DFT (PBEsol) predicts that Fe3Pd2Ni in Imma, #74 (+0.8% biaxial strain in the (001) plane) has a calculated energy gap of 0.00 eV.
r2SCAN meta-GGA predicts that TiNbMo3Al3 in Pmm2 has a cell volume per atom of 15.7 Å³ per atom.
SevenNet-l3i5 (machine-learned potential) predicts that TiCoGe in Pnma, #62 (remark: without LO-TO splitting) has a highest phonon wavenumber at q = 0 (without LO–TO splitting) of 298 cm^-1.
DFT (PBEsol) predicts that Sr2Zn2InGa5 in C2, #5 has a compression modulus of 55 GPa.
TPSS predicts that V2Se in P4/nmm, #129 (+2.4% uniaxial strain along [001]) has a density of states within about 0.2 eV of the Fermi energy of 0.848 states/eV per atom.
r2SCAN meta-GGA gives CsIF2 in P63/mmc a cell volume per atom of 32.8 Å³ per atom.
DFT-LDA predicts that Al2B3N5 in I-4m2, #119 (remark: doubtful: it includes the strain energy of another functional's geometry) has a formation energy from the elements of -1.37 eV atom⁻¹.
HSE12s predicts that Mo8Cr in I4/mmm (+2% biaxial strain in the (001) plane) has a calculated energy gap of 0.00 eV.
DFT (PBEsol) predicts that Na2FeRuSe6 in R-3, #148 has a calculated energy gap of 0.00 eV.
BLYP predicts that Rb2CuAgHfTe4 in C222, #21 (at 1 GPa) has a calculated smallest valence-to-conduction band gap at the same k-point of 1.683 eV.
PET-OMat-S (machine-learned potential) predicts that Sc8Ge4TeSe3 in R-3m, #166 has a shear modulus (VRH average) of 40.25 GPa, an E_VRH of 101.2 GPa, an elastic stiffness coefficient c11 of 115.9 GPa, an elastic stiffness coefficient c12 of 41.02 GPa, an elastic stiffness coefficient c13 of 49.11 GPa and an elastic stiffness coefficient c33 of 114.8 GPa.
r2SCAN meta-GGA predicts that NaB6C in Amm2 (+3% biaxial strain in the (001) plane) has a strain energy of 19.82 meV atom⁻¹ and an average in-plane normal stress (+ tensile, − compressive) of 12.59 GPa.